Simulation summary

Formula, Symmetry, System, Theory, Magnetic moment of Co [μB]
ruthenium monoaluminide, "Pm-3m, cubic", Co(Al) center, PBEsol on r2SCAN geometries, 1.25